Ca2Pd3Al [R-3m, No. 166] by r²SCAN -> degree of current spin polarization (negative when minority-spin dominated) 0.00 %, ħω_p (minimum over directions) 3.85 eV, maximum directional plasma frequency ωp,max 5.42 eV, ρλ 15.8 10⁻¹⁶ Ω m², ρλ along the best axis 11.3 10⁻¹⁶ Ω m², resistivity × electron MFP, worst axis 19.7 10⁻¹⁶ Ω m²
SrNdPt4 [F-43m, No. 216] by r²SCAN (remark: 4f levels left out) -> theoretical VBM–CBM gap 0.00 eV
SrTaN2 [R-3m, No. 166] by r²SCAN -> shear modulus 139 GPa, Young's modulus 338 GPa
GeVO(PO4) [P-1, No. 2] by r²SCAN+U -> ΔHf -2.25 eV atom⁻¹
TiGeO4 [I41md] by r²SCAN -> mass per unit volume 5.17 g/cm³, energy relative to competing phases 50 meV atom⁻¹, cohesive energy Ec 5.84 eV atom⁻¹
Ruddlesden–Popper Sr3Ti2O7 [I4/mmm] by r²SCANh (remark: without LO-TO splitting) -> ω_max(Γ) 702 cm⁻¹
Y3C [Immm] by r²SCAN -> r2SCAN resistivity of a square wire of width 8 nm at 300 K, including any spin-orbit correction 62.8 micro-ohm cm, electron transport relaxation time τtr at 300 K (Drude model, r2SCAN, incl. any SOC correction) 7.1 fs, phonon contribution to the resistivity at 77 K from Ziman's formula with the r2SCAN functional and any spin-orbit coupling (SOC) correction 14.64 micro-ohm cm, ħω_p (r2SCAN, incl. any SOC correction) 2.65 eV, relative increase in electron-phonon resistivity with temperature at 300 K in r²SCAN (spin-orbit correction included, if any) 0.380 % per K, ratio of the resistivity along the least conductive direction to that along the most conductive 3.88
Y3Rh4Hg [R-3m, No. 166], (10-10) surface plane by PBEsol -> E_surf 1.59 J/m²
Ge19Sb4I4 [P-43n] by r²SCAN0 -> ΔHf -0.07 eV atom⁻¹
SiTeS [Ima2, No. 46], temperature: 300 by Boltzmann equation in r²SCAN+rVV10 -> BTE-calculated mean phonon thermal conductivity κph at 300 K using the r²SCAN functional 2.36 W m⁻¹ K⁻¹, vdW-corrected r2SCAN phonon thermal conductivity κph in the direction of poorest heat conduction at 300 K 0.435 W m⁻¹ K⁻¹, ratio of κL in the most conductive direction to that in the least conductive at 300 K (Boltzmann transport, r²SCAN) 14.14, average frequency-normalised phonon broadening at 300 K from r2SCAN including dispersion interactions 2.1 %, wave-like tunneling fraction of the lattice thermal conductivity at 300 K from the Boltzmann transport equation with r2SCAN 2.19 %
Li3Nb3TeO12 [R3, No. 146] by r²SCAN -> volume per atom 10.9 Å³/atom
pyroxene SrMnGe2O6 by r²SCAN+U -> largest site-resolved magnetic moment 4.25 μB, magnetisation μ0M 0.00 T, energy gain of the FM state over the most stable alternative spin configuration -5 meV per magnetic atom
Mg2HgZn2Se5 [I-4m2, No. 119] by r²SCAN+rVV10 -> volume per atom 25.1 Å³/atom
Rh2TaGa [Fm-3m, No. 225], (110) surface plane by r²SCAN -> work function Φ 4.64 eV
ScTi3N4 [Cmmm, No. 65] by r²SCAN -> mass per unit volume 5.15 g/cm³, energy relative to competing phases 11 meV atom⁻¹, cohesive energy Ec 6.64 eV atom⁻¹, DOS(EF) 0.38 per eV per atom
Fe4Ir [I4/m, No. 87] by r²SCAN+rVV10 -> volume per atom 12.3 Å³/atom
YCo3Ni2 [P6/mmm, No. 191] by r²SCAN+DMFT at 600 K with a fixed double counting (remark: with mostly assumed scattering) -> electronic contribution to the thermal conductivity of the paramagnetic phase at 600 K (DMFT) 27.1 W m⁻¹ K⁻¹
La3Ir2Zn3 [Cmcm, No. 63] by r²SCAN -> magnetization M 0.00 Bohr magnetons per atom
CaAg3Ga2 [P6/mmm, No. 191] by r²SCAN -> magnetization M 0.00 Bohr magnetons per atom
FeAl3Si2 [I4cm, No. 108] by r²SCAN -> electrical resistivity at 300 K 89.6 micro-ohm cm
Ti4CN [Imma, No. 74] by r²SCAN (remark: the magnetic order is undecided) -> largest site-resolved magnetic moment 0.07 μB, magnetisation μ0M 0.07 T, magnitude of the spin polarisation of the Fermi-level density of states 25 %, energy gain of the FM state over the most stable alternative spin configuration 2 meV per magnetic atom
GaAlAsP [R3m, No. 160] by strained cells' stresses (r²SCAN+rVV10) -> longitudinal elastic stiffness given to AMSET 149 GPa
SrPdIn2 [Cmcm] by optB86b-vdW -> magnetization M 0.00 Bohr magnetons per atom
calcium magnesium nitride [P-3m1, No. 164] by TASK -> theoretical min. direct gap minus Eg (TASK mGGA) 0.16 eV